When Ba2CuZnFe2F14 (C2/c) is calculated with r2SCAN+U, the computed direct band gap is 3.20 eV. We ran r²SCAN on Ni₃RhSi₄ (Pm) (remark: metallic, and in good metals electrons carry most of the heat) and found that its electronic heat conductivity λ_e at 300 K by the Wiedemann–Franz–Lorenz law is 20 W m⁻¹ K⁻¹, its Pugh's ratio B/G is 2.22, its longitudinal elastic wave velocity (v_l) is 6.80 km/s, its transverse sound velocity is 3.61 km/s, its mean sound velocity v_m is 4.03 km/s, its Debye temperature is 518 K and its κ_ph,min is 1.5 W m⁻¹ K⁻¹.